Simulation summary

Task: estimate the HSE result for ordered Sn$_{0.75}$Ge$_{0.25}$Te (11$\bar{2}$0) (R3m) (terminated by a half layer of Sn$_2$Te$_2$ over SnGeTe$_2$, from the bulk band edges).
Answer: valence band maximum below the vacuum level 4.2 eV

Q: What does r2SCAN+rVV10 with HSE06 band edges give for a F-on-Se substitution in calcium gallium selenide CaGa$_2$Se$_4$ (I422) (remark: further charges may be stable)?
A: The ZPL for capture of a valence-band hole (initial charge state -1) is 1.57 eV, the E$_{rel}$ (h⁺ capture at q = -1) is 0.73 eV, the avg. phonon energy (h⁺ capture at q = -1) is 20 meV, the lower bound on the HR factor for hole capture at charge -1 is 36.0, the classical NMP hole-capture barrier (initial charge state -1) is 0.24 eV and the vertical emission energy for radiative hole capture by the -1 state is 0.84 eV.